With DFT-r2SCAN, we obtain for CaCu8Sn3 (space group P3m1) an imaginary part of the interband dielectric function at 0.5 eV of 113, an imaginary part of the interband dielectric function at 0.75 eV of 73, an imaginary part of the interband dielectric function at 1 eV of 69, an imaginary part of the interband dielectric function at 1.25 eV of 57, an imaginary part of the interband dielectric function at 1.5 eV of 41 and an imaginary part of the interband dielectric function at 2 eV of 23.
Calculations on K2AgCl4 (space group #123) with r2SCAN+rVV10 yield an in-plane electron effective mass m*ab of 5.0 m_0.